Simulation summary

## (211)-oriented Bi₂O₃ surface [I2₁3]
r²SCAN results
remark: perhaps lowered by a distortion
surface energy γ: 0.29 J m-2

## (02-1)-oriented ordered NiGe₀.₁₂₅Si₀.₈₇₅ surface [P-1], without spin polarization
r²SCAN results
surface energy γ: 1.88 J m-2

## (111)-oriented PbIn₁₆Se₇S₁₆ surface [Cmm2]
r²SCAN results
remark: perhaps lowered by a distortion
surface energy γ: 0.45 J m-2

## (110)-oriented MgBeSi₂As₄ surface [I-4]
r²SCAN results
surface energy γ: 0.79 J m-2

## (001)-oriented Sc₂ZrGe₅Se surface [Pmmn]
r²SCAN results
surface energy γ: 0.41 J m-2

## (01-12)-oriented CeThO₄ surface [P-3m1]
r²SCAN+rVV10 results
surface energy γ: 1.31 J m-2

## (01-15)-oriented Er₃PdCu surface [R3]
r²SCAN results
surface energy γ: 1.18 J m-2

## NiGa16Sn7O40 [Pmm2], (021) surface, no spin
GGA-PBEsol results
surface energy γ: 0.85 J m-2

## (001)-oriented Hf₆Al₃Ge₇Te₂ surface [I-4m2]
r²SCAN+rVV10 results
surface energy γ: 0.36 J m-2

## L12 Cu3Ag [Pm-3m], (111) surface
r²SCAN results
surface energy γ: 1.29 J m-2

## (13-3)-oriented Cu₂SiTeSe₂ surface [Cc]
r²SCAN+rVV10 results
remark: may be polar
surface energy γ: 0.53 J m-2

## V2GaC [P63/mmc], (20-21) surface
r²SCAN results
surface energy γ: 2.24 J m-2

## (310)-oriented Tl₂ZnO₂ surface [Ibam]
r²SCAN results
remark: perhaps lowered by a distortion
surface energy γ: 0.13 J m-2

## (021)-oriented monoclinic Cu₂SiS₃ surface
r²SCAN results
remark: may be polar
surface energy γ: 0.53 J m-2

## Hf4Zr8C8S5 [R3m], (0001) surface
r²SCAN results
surface energy γ: 0.05 J m-2

## (110)-oriented Y₆Pd₁₆In₇ surface [Fm-3m]
r²SCAN results
surface energy γ: 1.17 J m-2